We ran MACE-MPA-0 (machine-learned potential) on the FeGePtSi (100) surface in No. 4 (14.2-Å-thick slab) and found that its surface energy per unit area is 1.03 J/m^2.
We ran LDA on the AsBaBr (010) surface in No. 9 (9.8-Å-thick slab) (remark: doubtful: it includes the strain energy of another functional's geometry) and found that its surface energy per unit area is -0.06 J/m^2.